Computed values

[r2SCAN] Sc-Pt-Zn compound Sc2Pt5Zn (Pbam, orthorhombic): formation energy = -1.14 eV per atom
[HSE06] La-Pt-Au compound LaPtAu3 (Imm2, orthorhombic): formation energy = -0.60 eV per atom
[PBEsol] Au-Cu-Sn compound Au3CuSn3 (R-3, rhombohedral): formation energy = -0.07 eV per atom
[HSE06] Mn2CrCGe (I4/mcm, tetragonal) (remark: doubtful: it includes the strain energy of another functional's geometry): formation energy = 0.40 eV per atom
[PBEsol] Hf-Zr-Ru compound HfZr2Ru3 (P-3m1, trigonal): formation energy = -0.68 eV per atom
[r2SCAN+D3(BJ)] Al2S2Se (C2/m, monoclinic), sheet, 1L: formation energy = -1.08 eV per atom
[LDA] As4Se3SBr4 (Cm, monoclinic): formation energy = -0.48 eV per atom
[r2SCAN+D3(BJ)-ATM] CaSiN2 (I-42d, tetragonal): formation energy = -1.49 eV per atom
[r2SCAN] tantalum carbide Ta3C2 (R-3c, rhombohedral): formation energy = -0.68 eV per atom
[PET-OMat-S (machine-learned potential)] ordered Cs0.25K0.75NaSe0.5Te0.5 (I4mm, tetragonal): formation energy = -1.05 eV per atom
[rVV10] ordered VSe0.75S1.25 (Cm, monoclinic): formation energy = -0.85 eV per atom
[WC] Y4Ni2Si3Ge (Cm) (remark: doubtful: it includes the strain energy of another functional's geometry): formation energy = -0.89 eV per atom
[HSE06] Ti-Mo compound TiMo3 (P21/m, monoclinic) (remark: doubtful: it includes the strain energy of another functional's geometry): formation energy = -0.12 eV per atom
[LDA] Hf-Nb-Ru compound Hf5NbRu6 (Immm, orthorhombic) (remark: doubtful: it includes the strain energy of another functional's geometry): formation energy = -0.69 eV per atom
[r2SCAN+rVV10] barium manganese oxide Ba2MnO3 (C2/c, monoclinic) (remark: not the ground state; doubtful: it includes the strain energy of another functional's geometry): formation energy = -2.60 eV per atom
[r2SCAN] In5NP4 (R3m): formation energy = -0.20 eV per atom
[r2SCAN] Rb2BaCd2Se3S (Cm, monoclinic): formation energy = -1.35 eV per atom
[r2SCAN+D3(BJ)] La2Bi2O4IBr3 (I4mm): formation energy = -2.35 eV per atom
[HSE06] W-Co-Cu-Al compound W4CoCuAl10 (P4/mmm, tetragonal): formation energy = -0.18 eV per atom
[PBEsol] Ni-Al compound NiAl (P3m1, trigonal): formation energy = -0.27 eV per atom [experiment: NiAl (B2, Pm-3m): formation enthalpy -120 kJ/mol, or -0.61 eV/atom]
[OFR2] La-Ni-Pt-Ga compound LaNi2Pt2Ga6 (Amm2, orthorhombic): formation energy = -0.65 eV per atom
[PBEsol] PtCo8 (I4/mmm): formation energy = 0.00 eV per atom
[HSE06] Nb-Pb compound Nb8Pb (I4/mmm, tetragonal): formation energy = 0.02 eV per atom
[HSE06] ordered Sc3AsSe0.5S0.5 (Pm, monoclinic) (remark: doubtful: it includes the strain energy of another functional's geometry): formation energy = -1.40 eV per atom
[HSE06] ordered MgSe0.4S0.4Te0.2 (Cm, monoclinic): formation energy = -1.33 eV per atom
[PET-OMAD-S (machine-learned potential)] La-Y-Sn compound La4YSn3 (I4/mcm, tetragonal): formation energy = -0.74 eV per atom
[HSE06] Zr-Au-Cu compound ZrAuCu (I4mm, tetragonal) (remark: doubtful: it includes the strain energy of another functional's geometry): formation energy = -0.38 eV per atom
[r2SCAN+D3(BJ)] InGeTe3 (P-31m, trigonal): formation energy = -0.27 eV per atom
[PET-OMat-S (machine-learned potential)] Ir4Rh (R-3m): formation energy = -0.01 eV per atom
[MACE-MPA-0 (machine-learned potential)] La-Pd-Al compound La2Pd6Al (R-3m, rhombohedral): formation energy = -0.88 eV per atom
[SevenNet-l3i5 (machine-learned potential)] scandium silver rhodium germanide Sc3Ag2RhGe3 (Amm2, orthorhombic): formation energy = -0.71 eV per atom
[PBEsol] gallium aluminum antimonide GaAl2Sb3 (Cc, monoclinic): formation energy = -0.12 eV per atom